Computed values

According to r²SCAN+rVV10 shifted to the HSE06 gap, monoclinic C11H13NO3 in P21, no. 4 has a refractive index at 589 nm (at 26° from a) of 1.75, a refractive index at 589 nm (at 30° from c) of 1.77 and a refractive index at 589 nm (along b) of 1.80. According to r²SCAN+rVV10 shifted to the HSE06 gap, tetragonal Cs2IrO2Cl4 in I4/mmm, no. 139 has a refractive index at 589 nm (across c) of 1.86 and a refractive index at 589 nm (along c) of 2.25. According to r²SCAN shifted to the HSE06 gap, trigonal RbRhTeO6 in P312, no. 149 has a refractive index at 589 nm (across c) of 1.98 and a refractive index at 589 nm (along c) of 2.09. Measurements on Zn2SiO4 (willemite) find a refractive index of 1.719 (single crystal, at 589 nm, along c, natural crystal, 1.33% impurities). Measurements on Zn2SiO4 (willemite, R-3) find a refractive index of 1.694 (single crystal, at 589 nm, in the basal plane, 298 K). According to r²SCAN shifted to the HSE06 gap, tetragonal Zn2SiO4 in I-42m, no. 121 has a refractive index at 589 nm (across c) of 1.71 and a refractive index at 589 nm (along c) of 1.69. According to r²SCAN shifted to the HSE06 gap, tetragonal NaMg4(AsO4)3 in I-42d, no. 122 has a refractive index at 589 nm (across c) of 1.73 and a refractive index at 589 nm (along c) of 1.69. According to r²SCAN shifted to the HSE06 gap, monoclinic NaPbVO5 in C2/c, no. 15 has a refractive index at 589 nm (nearly perpendicular to the bc plane) of 2.05, a refractive index at 589 nm (along b) of 2.16 and a refractive index at 589 nm (at 9° from c) of 2.20. According to r²SCAN shifted to the HSE06 gap, KCa4(BO3)3 in Ama2 has a refractive index at 589 nm (along a) of 1.71, a refractive index at 589 nm (along b) of 1.71 and a refractive index at 589 nm (along c) of 1.75. According to r²SCAN shifted to the HSE06 gap, orthorhombic Mg2PuOsO8 in Cmmm, no. 65 has a refractive index at 589 nm (along a) of 2.94, a refractive index at 589 nm (along b) of 2.38 and a refractive index at 589 nm (along c) of 3.28.